cubic nickel diphosphide by DFT-PBE => magnetic moment 0.00 μB/atom
SrGa2Te4 (Cccm, orthorhombic) by r2SCAN+rVV10 => magnetic moment 0.00 μB/atom
TiWP2 (P6_3/mmc, hexagonal) by DFT-r2SCAN => magnetic moment 0.00 μB/atom
Ba2Cu2S (R-3m, rhombohedral) by DFT-r2SCAN => magnetic moment 0.00 μB/atom
MnC3Se (P-3m1) by r2SCAN+rVV10 => magnetic moment 0.00 μB/atom
InPF6 (R-3m) by DFT-r2SCAN => magnetic moment 0.00 μB/atom
K2Li14Zr3O14 (Immm, orthorhombic) by DFT-r2SCAN => magnetic moment 0.00 μB/atom
LaUPt4 (F-43m, cubic) by DFT-PBE => magnetic moment 0.46 μB/atom
aluminum antimonate (AlSbO4) (P-42_1m, tetragonal) by r2SCANh => magnetic moment 0.00 μB/atom
α-mercurous molybdate (C2/c, monoclinic) by r2SCAN+U => magnetic moment 0.00 μB/atom
ordered CoI0.75Br2.25 (R-3, rhombohedral) by r2SCAN+rVV10 => magnetic moment 0.00 μB/atom
Na2ZrGeSe4 (P2/m, monoclinic) by r2SCAN+rVV10 => magnetic moment 0.00 μB/atom
K2Mo4O11 (R-3c, rhombohedral) by DFT-r2SCAN => magnetic moment 0.00 μB/atom
Sc3Zr3N2S4 (P3m1, trigonal) by DFT-r2SCAN => magnetic moment 0.00 μB/atom
Rb2FeF6 (I4/mmm) by DFT-r2SCAN => magnetic moment 0.00 μB/atom
FrRaCrF5 (Pmmm) by r2SCAN+U+rVV10 => magnetic moment 0.00 μB/atom
Zn2Fe3CrO8 (R-3m) by r2SCAN+U => magnetic moment 0.86 μB/atom
W3O4F10 (P1, triclinic) by r2SCAN+D4 => magnetic moment 0.00 μB/atom
Ag4TiTe4 (I-42m, tetragonal) by r2SCAN+rVV10 => magnetic moment 0.00 μB/atom
ScPd2Tl (Fm-3m, cubic) by DFT-r2SCAN => magnetic moment 0.00 μB/atom
SrPt3Al2 (P6/mmm, hexagonal) by DFT-PBE => magnetic moment 0.00 μB/atom
RbYCl4 (P-1, triclinic) by r2SCAN0 => magnetic moment 0.00 μB/atom
Lu2O2Te (I4/mmm, tetragonal) by r2SCAN+rVV10 => magnetic moment 0.00 μB/atom
La4O5Se (C2/m, monoclinic) by DFT-PBE => magnetic moment 0.00 μB/atom